Simulation summary

Crystal & System & expt. & Functional & Remark & Result \\
\hline
WSi2/Si(001) metal-semiconductor junction, with Au segregated at the interface & - & - & r²SCAN with HSE06 band edges & this method failed its lab check & φBn 0.84 eV; φBp 0.28 eV \\
GaN–a-Pr0.6Ti0.4O1.03N0.44 interface & - & - & r²SCAN with hybrid band edges & a learned potential made the glass; this method failed a lab check: barrier for electrons; 4f levels left out & conduction band discontinuity (Pr0.6Ti0.4O1.03N0.44 relative to GaN) 0.984 eV \\
Pa-3 PdAs2(100)/P63mc AlN(10-10) interface & - & - & r²SCAN+rVV10 with HSE06 band edges & this method failed a lab check: a barrier's change between two metals on one substrate & φBn 2.88 eV; φBp 2.76 eV \\
Ti/InAlAs2(110) metal-semiconductor junction & - & - & r²SCAN with HSE06 band edges & this method failed a lab check: a barrier's change between two contacts on one III–V crystal; this method failed a lab check: a barrier's change between two nitrides or other such compounds on Si or Ge & φBn 0.35 eV; φBp 1.01 eV \\
monolayer PtTe2 on Ti(0001) & - & - & r²SCAN+rVV10 with HSE06 band edges & this method failed a lab check: a barrier's change between two contacts, against spectra & φBn 1.04 eV; φBp -0.389 eV \\
P63/mmc Co(0001)/F-43m SiC(110) interface & - & Co on SiC: Schottky barrier for electrons 1.4 eV (300 K, n-type, highest reported value) & r²SCAN+rVV10 with HSE06 band edges & this method failed a lab check: a barrier's change between two metals on one substrate & φBn 0.50 eV; φBp 1.72 eV \\
ML PtS2 contacted by Ru(10-10) & - & - & r²SCAN+rVV10 with HSE06 band edges & the sheet didn't stay whole; this method failed a lab check: a barrier's change between two contacts, against spectra & φBn 1.986 eV; φBp 0.665 eV \\
monolayer phosphorene on Bi(01-12) & - & - & r²SCAN+rVV10 with HSE06 band edges & this method failed a lab check: a barrier's change between two contacts, against spectra & φBn 0.448 eV; φBp 1.069 eV \\
Sr-terminated orthorhombic perovskite-type SrHfO3(010)–K(110) interface & - & - & r²SCAN+rVV10 with HSE06 band edges & - & φBn 1.76 eV \\
Ru_Ni at the NiGe(001)/Ge(001) interface & sheet concentration of 1.03×10¹⁴ atoms/cm² & - & DFT (r2SCAN) & the Fermi level reaches a band edge; an idealized interface; this method failed its lab check & electron Schottky barrier height 0.39 eV; φB,p -0.04 eV \\
Fm-3m Pb(111)/P63/mmc MoTe2(0001) interface & - & - & r²SCAN+rVV10 with HSE06 band edges & this method failed a lab check: a barrier's change between two metals on one substrate & φBn 0.26 eV; φBp 0.94 eV \\
ML α-In2Se3 (tetrahedral In down) contacted by Bi(0001) & - & - & r²SCAN+rVV10 with HSE06 band edges & this method failed a lab check: a barrier's change between two contacts, against spectra & φBn 0.361 eV; φBp 1.177 eV \\